Task: estimate the PBE+D3(BJ) result for an isolated sheet of Bi2Sb2Se3Te3 (space group C2/m, no. 12) (2 layers).
Answer: conduction band minimum below the vacuum level 4.63 eV

Q: What does PBE give for the (010) surface of scandium nickel silicide ScNiSi (space group Pnma, no. 62) (4.0 Å film)?
A: The average nearest-neighbor distance ⟨dNN⟩ is 2.384 Å, the distance between the top and bottom atomic planes of the slab is 1.938 Å and the shortest interatomic distance is 2.304 Å.

Q: What does LAK give for the palladium cobalt silicide PdCoSi4 (space group P4/mmm, no. 123)?
A: The DOS within ~0.4 eV of EF is 0.199 states/eV per atom.

Task: estimate the PBEsol result for the (100) surface of GaNO4 (space group I-4) (9.1 Å film).
Answer: average nearest-neighbor distance ⟨dNN⟩ 1.428 Å, distance between the top and bottom atomic planes of the slab 10.92 Å and shortest interatomic distance 1.205 Å